Simulation summary

formula & symmetry & theory & result \\
\hline
Pd5Te7 & C2/m & r²SCAN & interband ε$_2$ at 0.5 eV 93; interband ε$_2$ at 0.75 eV 70; interband ε$_2$ at 1 eV 54; interband ε$_2$ at 1.25 eV 43; interband ε$_2$ at 1.5 eV 35; interband ε$_2$ at 2 eV 18 \\
Ni$_5$CaP$_2$ & No. 71 & r²SCAN & interband ε$_2$ at 3 eV 8.0; interband ε$_2$ at 5 eV 5.5 \\